DFT results

With PBEsol, we obtain for the CsCl-type KCl(110) surface (7.9 Å thick film) an ionization potential of 5.5 eV. In the lab, KCl (Fm-3m) shows an ionisation energy of 8.72 eV (photoelectric threshold). With HSEsol, we obtain for a 2D sheet of monoclinic ordered GaTe₀.₂₅Se₀.₇₅ in P2/m (2L) an ionization potential of 5.9 eV.